DFT results

We ran PBEsol+D3 on InAl2P2As(10-10) [#186] (film thickness 6.9 Å) (remark: doubtful: it includes the strain energy of another functional's geometry) and found that its surface energy per unit area is 0.8 J m⁻².
When FrAuSe(100) [#63] (film thickness 14.6 Å) is calculated with r2SCAN+D4, the surface energy per unit area is 0.2 J m⁻².